Calculated properties

At the DFT (PBEsol) level, TiRu2NiAlSi (I4mm) shows an average DOS within approximately ±0.4 eV of the Fermi level of 0.442 states/eV per atom and a mixing energy relative to TiRu2NiAl2 and TiRu2NiSi2 in the P4mm structure of -28.40 meV per atom.